Simulation summary

Calculations on a B(112̄0) (R3̄m)/BN(110) (F4̄3m) junction with r2SCAN+rVV10 with HSE06 band edges yield a VBO (film relative to the substrate) of 4.88 eV and a CBO (film relative to the substrate) of 1.14 eV.